Calculated properties

formula & symmetry & system & functional & result \\
\hline
Ge2SiC & Pm, #6 & C_i (q = 0), periodic cell with 24 atoms & r²SCAN+D3(BJ)+SOC & density of states within about 0.4 eV of the Fermi level 0.104 states/eV per atom \\
Pb2ZnO2Cl2 & C2/m & sheet, 1 layer & r²SCAN+rVV10 & electron affinity 2.33 eV \\
Cd2SPo & I-42d, #122 & (110) face, 6.7 Å thick & r2SCAN meta-GGA & surface energy 0.32 J/m2 \\
V4Au2CN & P-3m1 & (10-10) surface, 12.6 Å film & DFT (PBEsol) & work function 3.83 eV \\
Nb6Mn5Ru & Immm, #71 & (001) face, 6.5 Å thick & PBEsol+SOC & density of states within about 0.2 eV of the Fermi level 0.991 states/eV per atom; largest spin moment on one atom 1.895 μB; largest orbital moment on one atom, in size 0.020 μB \\
ZnIn2GeN4 & I-42m, #121 & (100) face, 11.9 Å thick & PET-OMAD-S (machine-learned potential) & surface energy 2.36 J/m2 \\
Li3AlGa2O6 & C2/m, #12 & - & r2SCAN meta-GGA & lattice constant a 4.980 Å; lattice constant b 8.628 Å; lattice constant c 5.052 Å \\
KNaZnO2 & C2/c, #15 & (001) face, 6.7 Å thick & HSE12 & electron affinity 1.52 eV \\
Ba3Sr & - & (001)-cut slab, ~14 Å slab cut parallel to {110} of the cubic parent structure, with La occupying the outermost Ba sites & HSE06 hybrid DFT & work function 2.70 eV \\
HfTi6Sn4 & R-3m, #166 & - & r2SCAN meta-GGA & volume 19.1 Å³/atom \\
HfTiMnRh & P4mm, #99 & (110) face, 4.4 Å thick & DFT (PBEsol) & net magnetic moment 0.36 μB/atom \\
MnFe2Ni3 & C2/m, #12 & - & r2SCAN meta-GGA & volume 11.7 Å³/atom \\
Cd3HgS2Se2 & R3m & - & Stillinger-Weber (force field) & shear modulus (Hill average) 31.75 GPa; Young's modulus (Hill average) 80.73 GPa; elastic constant C11 104.3 GPa; elastic constant C12 37.77 GPa; elastic constant C13 34.39 GPa; elastic constant C33 107.5 GPa \\
Mg7Sb & Fm-3m & Cd substituting for Mg (next to 12 Mg), 1 in 28 & r2SCAN meta-GGA & lattice constant a 8.939 Å; mean distance from the doped site to its 12 nearest neighbours 3.140 Å; change in volume per atom -0.791 % \\
NbMoS4 & Cm & - & rev-vdW-DF2 & formation energy -1.12 eV/atom \\
Sr2RhGa & R3m, #160 & (11-20) face, 6.4 Å thick & r²SCAN+D3(BJ) & work function 2.91 eV \\